Simulation summary

According to r2SCAN+rVV10, C10H10Cl4MnN2 in C2/c has a B/G ratio of 3.17, a vl of 4.50 km/s, a vt of 2.12 km/s, an average speed of sound of 2.39 km/s, a Debye temperature θD of 318 K and a minimum lattice thermal conductivity κ_min of 0.98 W/m-K. At the r²SCAN level, Ca2RhHfO6 in P21/c shows a free-carrier plasma frequency of 0.30 eV, a Fermi velocity vF (rms) of 0.63 ×10⁵ m/s, a ρλ of 386 ×10⁻¹⁶ Ω m², a minimum plasma frequency of 0.25 eV, a plasma frequency along the direction where it is highest of 0.33 eV and a ρλ along the most favorable axis of 335 ×10⁻¹⁶ Ω m².